{"formula": "decomposition of adsorbed cyclo[C(CHC)CCCHCH] to adsorbed cyclo[CCCCHCH] and adsorbed CHC on Ru(10-15)", "xc": "harmonic transition-state theory on optB88-vdW//rev-vdW-DF2", "remark": "the same calculation in rev-vdW-DF2 missed its lab check on barriers", "log₁₀ of the forward rate constant k_f (s⁻¹) at 200 °C": 1.5, "log₁₀ of the forward rate constant k_f (s⁻¹) at 300 °C": 3.6, "log₁₀ of the forward rate constant k_f (s⁻¹) at 400 °C": 5.0, "log10 of the reverse rate constant in s⁻¹ at 300 °C, per site at unit coverages": 3.5}